DFT results

CaHfGe2 (space group R-3m) / DFT-r2SCAN / density 6.41 g/cc / energy relative to competing phases 254 meV per atom / cohesion energy 4.53 eV per atom / electronic density of states at the Fermi level N(EF) 0.47 per eV per atom